1. amorphous InGaZnO4, O atom (bonded to 1 In, 1 Ga and 1 Zn; 3.90 Å from the defect) at interstitial H (charge +1; as a hydroxyl; nearest metals Ga at 2.3 Å, In at 2.7 Å, In at 2.8 Å, Ga at 2.8 Å and In at 3.0 Å): r2SCAN (remark: such values missed their lab check; a learned potential made the glass) ¹⁷O quadrupolar coupling constant C_Q 4.53 MHz, EFG tensor asymmetry 0.21
2. amorphous In-Ga-Zn oxide (In:Ga:Zn = 2:1:1), O atom (bonded to 2 In and 1 Ga at 1.84 to 2.15 Å), defect-free, quenched sample 3: r2SCAN (remark: such values missed their lab check; a learned potential made the glass) ¹⁷O quadrupolar coupling constant C_Q 5.76 MHz, EFG tensor asymmetry 0.27